DFT results

Calculations on NaSr3Ti2V2N8 [P4mm] with r²SCAN yield a maximum on-site magnetic moment of 0.24 Bohr magnetons, a magnetization of 0.00 T, a Fermi-level spin polarization magnitude of 0.00 % and a min(E_non-FM) − E_FM of -15 meV per magnetic atom.
Calculations on La2V5Sb3 [P4mm] with r2SCAN+rVV10 (remark: the magnetic order is undecided) yield a maximum on-site magnetic moment of 2.09 Bohr magnetons, a magnetization of 0.07 T and a Fermi-level spin polarization magnitude of 31 %.
With r2SCAN+U+rVV10, we obtain for Bi2NiO5 [P2_12_12_1] a maximum on-site magnetic moment of 1.68 Bohr magnetons, a magnetization of 0.00 T and a min(E_non-FM) − E_FM of -15 meV per magnetic atom.
Calculations on ZnCo4Fe6GeO16 [Cm] with r²SCAN (remark: the magnetic order is undecided) yield a maximum on-site magnetic moment of 3.87 Bohr magnetons, a magnetization of 1.18 T, a Fermi-level spin polarization magnitude of 6 % and a min(E_non-FM) − E_FM of -86 meV per magnetic atom.
Calculations on MnFe2Pd [P4/mmm] with r²SCAN yield a maximum on-site magnetic moment of 3.77 Bohr magnetons, a magnetization of 2.18 T, a Fermi-level spin polarization magnitude of 36 % and a min(E_non-FM) − E_FM of 28 meV per magnetic atom.
Experiment gives MnGa (L1_0, P4/mmm) a saturation magnetisation of 0.78 T. Calculations on MnGa [Pmma] with r²SCAN yield a maximum on-site magnetic moment of 3.52 Bohr magnetons, a magnetization of 0.00 T, a Fermi-level spin polarization magnitude of 0.00 % and a min(E_non-FM) − E_FM of -59.6 meV per magnetic atom.
Calculations on Y2IrO5 [P-1] with r²SCAN (remark: the magnetic order is undecided) yield a maximum on-site magnetic moment of 0.50 Bohr magnetons, a magnetization of 0.00 T and a min(E_non-FM) − E_FM of 0.0 meV per magnetic atom.
With HSE06, we obtain for Ti5O8 [P1] a maximum on-site magnetic moment of 0.60 Bohr magnetons and a magnetization of 0.00 T.
Calculations on YCoMnO5 [P-1] with r2SCAN+U (remark: the magnetic order is undecided) yield a maximum on-site magnetic moment of 2.59 Bohr magnetons, a magnetization of 0.39 T and a min(E_non-FM) − E_FM of 0.0 meV per magnetic atom.
With r²SCAN, we obtain for Cu5O7 [C2/c] (remark: the magnetic order is undecided) a maximum on-site magnetic moment of 0.22 Bohr magnetons, a magnetization of 0.07 T, a Fermi-level spin polarization magnitude of 50 % and a min(E_non-FM) − E_FM of -1.1 meV per magnetic atom.
Calculations on Fe13V8O32 [C2/m] with r²SCAN yield a maximum on-site magnetic moment of 3.78 Bohr magnetons, a magnetization of 0.08 T, a Fermi-level spin polarization magnitude of 52 % and a min(E_non-FM) − E_FM of -198 meV per magnetic atom.
Calculations on Mn2GeO5 [C2/c] with r2SCAN+U yield a maximum on-site magnetic moment of 3.34 Bohr magnetons, a magnetization of 0.00 T and a min(E_non-FM) − E_FM of -30 meV per magnetic atom.